Calculated properties

HSE06 run on monoclinic zirconia, Mo substitutional on Zr (Mo_Zr), charge -1, spin 3/2, about C1 symmetry, nucleus: Zr with 7 O at 2.06 to 2.27 Å, 3.18 Å from the atom with the most spin (remark: hardly checked against measurements for such a metal; the isotropic part lacks core polarization) finished: b(⁹¹Zr) (axial hf coupling, A∥ = a + 2b) = -0.26 MHz
r²SCAN on HSE06 geometries run on HZO (Pc, no. 7), Mn substitutional on Hf (Mn_Hf), polar orthorhombic phase, Hf and Zr in alternate (001) planes, charge -2, spin 5/2, about C1 symmetry, nucleus: Zr with 7 O at 2.06 to 2.26 Å, 3.43 Å from the atom with the most spin (remark: hardly checked against measurements for such a metal; the isotropic part lacks core polarization; in a test radical the isotropic part was over 25% off the all-electron value) finished: b(⁹¹Zr) (axial hf coupling, A∥ = a + 2b) = -0.17 MHz